{"compound": "NbMo3S8", "space_group": "Imm2, No. 44", "method": "HSE06+D3(BJ)", "calculated bandgap [eV]": 0.00}
{"compound": "C6H6BrN", "space_group": "P21/m, No. 11", "method": "HSE06+D3(BJ)", "calculated bandgap [eV]": 4.84}
{"compound": "WNi7", "space_group": "P-6m2, No. 187", "method": "DFT-HSE06", "calculated bandgap [eV]": 0.00}
{"compound": "Ta2W3", "space_group": "R-3m", "system": "-4.5% uniaxial strain along [0001]", "method": "vdW-DF-cx", "calculated bandgap [eV]": 0.00}
{"compound": "BaSrLaTaO6", "space_group": "Cm, No. 8", "system": "+3% uniaxial deformation along [001], cell otherwise fixed", "method": "TM", "calculated bandgap [eV]": 3.67}
{"compound": "Sn3SeTe2", "space_group": "Immm, No. 71", "method": "DFT-HSE06", "calculated bandgap [eV]": 0.00}
{"compound": "PdAuAl2", "space_group": "C2/m, No. 12", "method": "DFT-HSE06", "calculated bandgap [eV]": 0.00}
{"compound": "Ti3GaC", "space_group": "Pm-3m, No. 221", "method": "OFR2", "calculated bandgap [eV]": 0.00}
{"compound": "Rb2Ag2HfSe4", "space_group": "C222", "method": "DFT (LDA)", "calculated bandgap [eV]": 1.49}
{"compound": "C2N2Te3", "space_group": "Pnma, No. 62", "system": "at p = 0.5 GPa", "method": "DD-RSH-CAM", "calculated bandgap [eV]": 2.82}
{"compound": "FeCo2Pt5Ni2", "space_group": "P2/m, No. 10", "method": "DFT-HSE06", "calculated bandgap [eV]": 0.00}
{"compound": "Cu12Zn3Sn", "space_group": "P4/mmm, No. 123", "system": "in the Ag12Zn3Sn lattice", "method": "DFT-r2SCAN", "calculated bandgap [eV]": 0.00}